AuBGeO4 in No. 82 was studied in PBEsol, where its V/N equals 12.0 A^3/atom.
V2PdCuS4 in No. 164 was studied in r²SCAN, where its V/N equals 15.9 A^3/atom.
1T-HfSe2 in No. 164 (-1% [0001] uniaxial strain) was studied in r2SCAN+rVV10, where its V/N equals 25.0 A^3/atom.
Within MACE-MPA-0 (machine-learned potential), BaLa2Ir in No. 160 is found to have a V/N of 40.8 A^3/atom.
Within GAM, CaTaO3 in No. 74 is found to have a V/N of 12.7 A^3/atom.
Within r²SCAN, Cu5Si in R32 is found to have a V/N of 11.5 A^3/atom.
Sr2CoAuC in No. 123 was studied in r²SCAN, where its V/N equals 21.6 A^3/atom.
LiGeN in P63mc was studied in PBEsol, where its V/N equals 11.9 A^3/atom.
PbSbO2Br in No. 63 was studied in PBEsol, where its V/N equals 19.4 A^3/atom.
Within SevenNet-0 (machine-learned potential), LaPdMnGe2 in No. 119 is found to have a V/N of 19.4 A^3/atom.
Within r²SCAN, Ga2Al2BiSb3 in No. 5 is found to have a V/N of 29.9 A^3/atom.
Ba2ZnSeO6 in No. 225 (+1.2% isotropic strain within the (001) plane) was studied in PET-MAD-S 1.6+D3(BJ) (machine-learned potential), where its V/N equals 12.6 A^3/atom.